Computed values

## c-BP, boron-site tin (Sn(B)), in the q = +1 charge state
PBEsol results
remark: from a small supercell, whose images affect the defect strongly
interatomic separation r(Sn-P) for the 4 P atoms closest to Sn: 2.32 angstrom
force constant k of the Sn–P stretch (4 nearest P atoms): 15.4 eV/Å²

## gallium phosphide GaP, gallium-site tin (Sn(Ga)), in the q = +1 charge state
r2SCAN results
interatomic separation r(Sn-P) for the 4 P atoms closest to Sn: 2.50 angstrom
force constant k of the Sn–P stretch (4 nearest P atoms): 7.6 eV/Å²